formula & space group & case & functional & remark & result & lab value \\
\hline
tetragonal spinel Mn3O4 & - & - & PBE & not the ground state & lattice constant a 5.814 Å; lattice constant c 9.635 Å & a = 5.76, c = 9.41 Å (hausmannite) \\
GaYSe3 & #156 & 2D sheet, N = 2 layers & r2SCAN & doubtful & work function 6.95 eV & - \\
β-Cu2HgI4 & I-42m & (101) surface, 5.4 Å film & r2SCAN & - & mean distance to the nearest neighbour 2.553 Å; distance between the film's outermost nuclei 4.478 Å; shortest distance between two atoms 2.509 Å & - \\
RuB2-type OsB2(100) & - & 7.2 Å thick & PBEsol & - & density of states within about 0.2 eV of the Fermi level 0.321 states/eV per atom & - \\
MgTe & I4/mmm & Sb substituting for Mg, under +1.5% of biaxial strain in the (001) plane, 12.5% Sb & r2SCAN & doubtful: the moment doesn't fit the electron count, so bands are partly filled on this k-mesh & net spin moment of the cell 0.587 μB; largest spin moment on one atom 0.099 μB & - \\
monoclinic Ga2Se3(010) & - & 5.8 Å thick & HSE06@PBE & - & ionization energy 6.10 eV & - \\
Ni2Al3(10-11) & #166 & 4.7 Å thick & PBEsol & - & surface energy 1.68 J/m2 & - \\
InGaP2 & R-3m & neutral In vacancy, 28-atom cell & PBEsol & - & density of states within about 0.4 eV of the Fermi level 0.524 states/eV per atom & - \\
ordered Ga0.75Al0.25As0.75Sb0.25(010) & #8 & 4.1 Å thick & PBEsol & - & calculated smallest direct gap 1.603 eV & - \\
Ge9Si & Cm & neutral Ge vacancy (site 7 of 9), 30-atom cell, Si-rich & RPBE & doubtful: it includes the strain energy of another functional's geometry & formation energy 1.08 eV & - \\
B4 MgO(10-10) & - & 11.4 Å thick & LAK & - & ionization energy 5.74 eV & MgO (Fm-3m): ionisation energy = 6.7 eV (MIES) \\
ordered W0.5Mo0.5STe & #156 & Fe-for-W substitution, sublattice concentration 1/4 & PBE & doubtful: it includes the strain energy of another functional's geometry & substitution energy 1.46 eV & - \\